Simulation summary

MnB2 (P6/mmm) by DFT (PBE) (remark: not the ground state) => magnetization M 0.60 μ_B/atom; vs expt.: saturation moment per atom = 0.0633 μB (AlB2 type)
Ni₇Ru (No. 229) by DFT (PBEsol) (remark: doubtful) => magnetization M 0.49 μ_B/atom
Au2MnF6 (P42/mnm) by DFT (r2SCAN) => magnetization M 0.33 μ_B/atom
NiCu (P4/nmm) by DFT (r2SCAN) => magnetization M 0.30 μ_B/atom
Ca₃InMnO₆ (No. 15) by DFT (r2SCAN) => magnetization M 0.36 μ_B/atom
HfZrVN₃ (No. 44), (001) biaxial strain, ε = -2% by DFT (PBEsol) => magnetization M 0.13 μ_B/atom
Fe₂PdMn (No. 156), +2% biaxial strain in (0001), no Poisson relaxation by rVV10 (remark: not the ground state; doubtful) => magnetization M 0.64 μ_B/atom
Fe2Ge (P63/mmc) by DFT (LDA) => magnetization M 1.30 μ_B/atom
MnFeBi (No. 189) by DFT (PBEsol) => magnetization M 1.64 μ_B/atom
Ba₂RuNbO₆ (No. 123) by DFT (LDA) => magnetization M 0.05 μ_B/atom
Sr₂ScReO₆ (No. 225), +2.25% biaxial strain in (001), no Poisson relaxation by optB86b-vdW (remark: doubtful) => magnetization M 0.09 μ_B/atom
VFeC (P3m1), +0.8% uniaxial strain along [0001] by DFT (r2SCAN) => magnetization M 0.62 μ_B/atom
FeCoGeSi (No. 4), (001) biaxial strain, ε = +1.5% by DFT (PBEsol) => magnetization M 0.26 μ_B/atom
CoFe (No. 65) by DFT (PBE) => magnetization M 2.16 μ_B/atom; vs expt.: CoFe (Pm-3m): saturation moment per atom = 2.5 μB (0 K)
VCuBr₂F (No. 10), at 2.5 gigapascals by PBEsol+U => magnetization M 0.60 μ_B/atom
Hf₂ZrCr₂N₅ (No. 160), +1.5% biaxial strain in (0001), no Poisson relaxation by DFT (PBEsol) => magnetization M 0.48 μ_B/atom
La₃CrPbO₈ (No. 63) by PBE+U => magnetization M 0.08 μ_B/atom
Fe₂Co₃Pt (No. 65), ε_[001] = -1%, uniaxial by DFT (PBEsol) => magnetization M 1.85 μ_B/atom
Fe2CoCu (P2/m) by DFT (PBEsol) => magnetization M 1.67 μ_B/atom
Ag₂LaNdO₄ (No. 119), lattice parameters set to Na₂LaNdO₄ values by DFT (PBEsol) => magnetization M 0.36 μ_B/atom
Rb3NaNi2F8 (P-3m1) by PBE+U => magnetization M 0.29 μ_B/atom
Sr₂NbRuO₆ (No. 87) by DFT (PBEsol) => magnetization M 0.10 μ_B/atom
CoCd₅O₆ (No. 156) by DFT (PBEsol) => magnetization M 0.26 μ_B/atom
BaSrRu2O6 (Imm2) by DFT (PBE) => magnetization M 0.38 μ_B/atom